Simulation summary

* rhombohedral InLuSe2 in R3m, no. 160, -0.5% (0001) biaxial strain: DFT (PBEsol) (remark: without LO-TO splitting) highest zone-center phonon 166 cm⁻¹
* hexagonal AsC2GaV4 in P-6m2, no. 187: PET-OMAD-S (machine-learned potential) (remark: without LO-TO splitting) highest zone-center phonon 694 cm⁻¹
* orthorhombic I4LiNa2Tl in Cmmm, no. 65, +0.5% (010) biaxial strain: DFT (PBEsol) (remark: without LO-TO splitting) highest zone-center phonon 193 cm⁻¹
* tetragonal AuI4Rb5 in I4/mmm, no. 139, +1.5% (001) biaxial strain: DFT (PBEsol) (remark: without LO-TO splitting) highest zone-center phonon 92 cm⁻¹
* tetragonal In2LiSbTe2 in I-4m2, no. 119, +0.75% (110) biaxial strain: HSE06 hybrid DFT (remark: without LO-TO splitting) highest zone-center phonon 305 cm⁻¹
* tetragonal MnNb4 in I4/m, no. 87: PET-MAD-S 1.6 (machine-learned potential) (remark: without LO-TO splitting) highest zone-center phonon 245 cm⁻¹
* orthorhombic Mg2ORaS2 in Immm, no. 71: PET-MAD-S 1.6 (machine-learned potential) (remark: without LO-TO splitting) highest zone-center phonon 695 cm⁻¹
* NbVB8 in C2/m, at 3 GPa: r2SCAN meta-GGA (remark: without LO-TO splitting) highest zone-center phonon 897 cm⁻¹
* rhombohedral vanadium diselenide (VSe2) in R-3m, no. 166, fixed TaSe2 cell: rVV10 (remark: without LO-TO splitting) highest zone-center phonon 276 cm⁻¹
* rhombohedral Al3AsInSb3 in R3m, no. 160: r2SCAN meta-GGA (remark: without LO-TO splitting) highest zone-center phonon 336 cm⁻¹
* cubic AgF6Te in Fm-3m, no. 225, +0.8% (111) biaxial strain: r2SCAN meta-GGA (remark: without LO-TO splitting) highest zone-center phonon 460 cm⁻¹
* orthorhombic HfSn2 in Cmcm, no. 63: HSE06 hybrid DFT (remark: without LO-TO splitting) highest zone-center phonon 181 cm⁻¹